Simulation summary

r²SCAN predicts that Bi(N3)3 (P-1) has a clamped-ion permittivity ε∞ computed with the r2SCAN functional of 4.35.

r²SCAN predicts that hexagonal Mo₂SeS₃ (P6₃/mmc) has a clamped-ion permittivity ε∞ computed with the r2SCAN functional of 12.01.

r²SCAN predicts that monoclinic BYF (C2/m) has a clamped-ion permittivity ε∞ computed with the r2SCAN functional of 2.45.

r²SCAN predicts that PrAg3Te3 (R-3) has a clamped-ion permittivity ε∞ computed with the r2SCAN functional of 10.25.

r²SCAN predicts that cubic cadmium pyrotantalate (Fd3̄m) has a clamped-ion permittivity ε∞ computed with the r2SCAN functional of 5.15.

r²SCAN gives BaYCuS3 (Cmcm) a clamped-ion permittivity ε∞ computed with the r2SCAN functional of 6.01.

r²SCAN gives monoclinic YBaF₅ (C2/c) a clamped-ion permittivity ε∞ computed with the r2SCAN functional of 2.43.

r²SCAN gives rhombohedral Zr₇Ba₂O₁₆ (R3̄) a clamped-ion permittivity ε∞ computed with the r2SCAN functional of 4.60.

r²SCAN predicts that orthorhombic BiSrLi (Pnma) has a clamped-ion permittivity ε∞ computed with the r2SCAN functional of 9.95.

r²SCAN predicts that tetragonal In₃CuSb₂Te₂ (P4̄m2) has a clamped-ion permittivity ε∞ computed with the r2SCAN functional of 14.88.

r²SCAN predicts that wurtzite magnesium sulphide has a clamped-ion permittivity ε∞ computed with the r2SCAN functional of 3.76. Measurements on MgS (rock-salt, Fm-3m) find an electronic permittivity of 5.11.

r²SCAN gives rhombohedral magnesium metastannate (R3c) a clamped-ion permittivity ε∞ computed with the r2SCAN functional of 3.74.

r²SCAN predicts that half-Heusler RhThSb has a clamped-ion permittivity ε∞ computed with the r2SCAN functional of 17.99.

r²SCAN predicts that Lu2Zr2O7 (C2/m) has a clamped-ion permittivity ε∞ computed with the r2SCAN functional of 3.60.

r²SCAN predicts that rhombohedral Bi₂Sb₂Te₃Se₃ (R3m) has a clamped-ion permittivity ε∞ computed with the r2SCAN functional of 22.66.

r²SCAN predicts that orthorhombic InSm₃S₆ (Pnnm) has a clamped-ion permittivity ε∞ computed with the r2SCAN functional of 7.43.

r²SCAN gives rhombohedral Al₂SrSb₂O₇ (R32) a clamped-ion permittivity ε∞ computed with the r2SCAN functional of 3.30.

r²SCAN predicts that wurtsalt ZrZnN₂ has a clamped-ion permittivity ε∞ computed with the r2SCAN functional of 7.94.

r²SCAN predicts that trigonal Zn₂CaN₂ (P3̄m1) has a clamped-ion permittivity ε∞ computed with the r2SCAN functional of 6.98.

r²SCAN gives tetragonal ZnCdGe₂As₄ (I4̄) a clamped-ion permittivity ε∞ computed with the r2SCAN functional of 14.61.

r²SCAN predicts that orthorhombic barium germanate has a clamped-ion permittivity ε∞ computed with the r2SCAN functional of 3.05.

r²SCAN gives monoclinic LaYSiO₄CN₂ (P2₁/c) a clamped-ion permittivity ε∞ computed with the r2SCAN functional of 3.82.

r²SCAN predicts that marcasite-type ruthenium ditelluride (Pnnm) has a clamped-ion permittivity ε∞ computed with the r2SCAN functional of 17.70.

r²SCAN gives cubic TaGaSrBaO₆ (F4̄3m) a clamped-ion permittivity ε∞ computed with the r2SCAN functional of 4.33.